Calculated properties

With HSE12s, we obtain for Ag₄Zn₅ (space group I4/mmm) a density of states within about 0.4 eV of the Fermi level of 0.212 states/eV per atom.
With DFT (r2SCAN), we obtain for a Co atom occupying a Pd lattice site in BaPdZn₂ (space group Cmcm) (on 1 of 8 sublattice sites) a substitution energy of 2.0 eV.
Calculations on CsSSe₂V (space group P-1) with DFT (r2SCAN) yield a volume of 30 Å³/atom.
With DFT (r2SCAN), we obtain for BCaNPd(100) surface (space group P4/nmm) (9.3 Å slab) an ionization energy of 3.1 eV.
With HISS, we obtain for a neutral Cr vacancy (site 1 of 3) in Cr₃GaV₄ (space group P4/mmm) (32 atoms/cell) a density of states within about 0.4 eV of the Fermi level of 0.415 states/eV per atom.
Calculations on GaPd₂Y(100) surface (space group Pnma) (3.6 Å slab) with DFT-PBEsol yield a surface energy of 1.5 J/m2.
With DFT-PBEsol, we obtain for Au₅InY₄(110) surface (space group P4/mmm) (7.5 Å slab) (remark: doubtful) a density of states within about 0.2 eV of the Fermi level of 0.675 states/eV per atom.
Calculations on a neutral B interstitial defect in CuInPd₂ (space group P4/mmm) (32 atoms/cell) with DFT-PBEsol yield a density of states within about 0.4 eV of the Fermi level of 0.294 states/eV per atom.
With DFT (r2SCAN), we obtain for an O atom occupying a N lattice site (next to 2 Ti and 4 Zr) in ordered Zr₀.₇₅Ti₀.₂₅N (space group C2/m) (doped with 6.25% oxygen) a density of states within about 0.4 eV of the Fermi level of 0.370 states/eV per atom.
With r2SCAN+D3(BJ), we obtain for double perovskite Ca₃O₆Re a density of states within about 0.4 eV of the Fermi level of 0.247 states/eV per atom, a spin polarisation near the Fermi level of 89.47 % and a largest spin moment on one atom of 0.529 μB.
With DFT-PBEsol, we obtain for AlMgScY(110) surface (space group F-43m) (7.5 Å slab) a density of states within about 0.2 eV of the Fermi level of 0.864 states/eV per atom.
Calculations on a thin (110)-oriented layer of MoNb₄Ta₄ (roughly 14 angstroms thick, using the ordered phase's crystallographic axes) with DFT-PBEsol yield a work function of 4.7 eV.
Calculations on a Ge atom occupying an Al lattice site (site 2 of 2) in defect chalcopyrite Al₂HgS₄ (on 1 of 16 sublattice sites) with r2SCAN+D3(BJ)-ATM yield a substitution energy of 3.4 eV.
With optB88-vdW, we obtain for an As atom occupying a Si lattice site in Sc₂SiTe (space group R-3m) (on 1 of 7 sublattice sites) (remark: doubtful: it includes the strain energy of another functional's geometry) a substitution energy of -1.8 eV.
Calculations on MoSi5C6 (space group P3m1) with SCAN+rVV10 yield a density of states within about 0.4 eV of the Fermi level of 0.167 states/eV per atom.
Calculations on AuCoSn₄ (space group P4/mmm) with DFT-PBEsol yield a density of states within about 0.4 eV of the Fermi level of 0.499 states/eV per atom, a shear modulus (Hill average) of 25.50 GPa, a Young's modulus (Hill average) of 69.82 GPa, an elastic constant C11 of 125.3 GPa, an elastic constant C12 of 77.60 GPa and an elastic constant C13 of 65.61 GPa.
With DFT (LDA), we obtain for Cs₂PdS₂(010) surface (space group Immm) (18.4 Å slab) a theoretical band gap of 0.6 eV.
Calculations on O₆ThTiZr (space group Cm) with r2SCAN+D3(BJ)-ATM yield a hole mass (harmonic mean over directions) of 1.588 m_e.
With Stillinger-Weber (force field), we obtain for Hg₄Se₂Te₃Zn (space group R3m) a bulk modulus of 48 GPa.
With DFT (r2SCAN), we obtain for Al₃Ga₂PtSc₃ (space group P-62m) a lattice constant a of 6.677 Å, a lattice constant c of 4.109 Å, a density of 5.761 g/cm³, a mean distance to the nearest neighbour of 2.669 Å and a shortest distance between two atoms of 2.593 Å.
Calculations on MoTa₃(100) surface (space group Pmma) (6.9 Å slab) with DFT-PBEsol yield a work function of 4.8 eV.
With r2SCAN+SOC, we obtain for AuPt(10-10) surface (space group P6₃/mmc) (14.5 Å slab) a density of states within about 0.4 eV of the Fermi level of 0.662 states/eV per atom.
Calculations on B₂CRh₂Y(100) surface (space group I4/mmm) (5.6 Å slab) with DFT (r2SCAN) yield a mean distance to the nearest neighbour of 1.883 Å, a distance between the film's outermost nuclei of 3.778 Å and a shortest distance between two atoms of 1.453 Å.
With DFT (r2SCAN), we obtain for a neutral Si vacancy in Cu₂PdSiTe₄ (space group I-42m) (32 atoms/cell) a density of states within about 0.4 eV of the Fermi level of 0.609 states/eV per atom.